When an O atom (bonded to 2 In and 2 Zn; 3.42 Å from the defect) at an O vacancy holding two H (charge 0; as two H on metals; the missing O was bonded to 3 In and 1 Ga; nearest metals Ga at 1.9 Å, In at 2.3 Å, In at 2.4 Å, In at 2.8 Å and In at 3.6 Å) in low-density non-crystalline InGaZnO₄ (mass density 5.53 g/cm³) is calculated with LAK on r2SCAN geometries (remark: such values missed their lab check; a learned potential made the glass; includes a lasting rearrangement of the glass), the ¹⁷O QCC (C_Q) is 2.50 MHz.